Calculated properties

With DFT (r2SCAN), we obtain for CdSbO2Cl (P21/m) an electron DOS mass mde of 0.76 mₑ, a conduction-band effective DOS at 300 K of 1.7e+19 cm^-3, an energy of the next conduction band above the lowest one of 1.16 eV, a hole effective mass of 1.6 mₑ, a DOS effective mass m*_DOS (holes) of 2.3 mₑ and a valence band effective density of states Nv at 300 K of 8.6e+19 cm^-3.
Calculations on Ba₂BiPt₄Sb₃ (P4̄m2) with r2SCAN+rVV10 yield an average Bader charge of Ba of 1.30 e, an average Bader charge of Pt of -0.98 e, an average Bader charge of Bi of 0.40 e and an average Bader charge of Sb of 0.30 e.
With r2SCAN + SOC, we obtain for Cl₆In₂Th (P2₁/c) a spin-orbit-induced spin splitting in the valence band of 0.00 meV, a linear spin-splitting coefficient for holes of 0.00 eV Å, a conduction-band spin splitting of 0.00 meV and a conduction-band spin-splitting coefficient α of 0.00 eV Å.
With DFT (r2SCAN), we obtain for VPd5Au2 (I4/mmm) a net magnetic moment μ of 0.00 Bohr magnetons per atom.